Compound, Symmetry, Method, Remark, Reaction exothermicity with solid nickel [eV per Ni atom]
W6RuC7, P-6m2, r²SCAN, the crystal is unstable, 0.05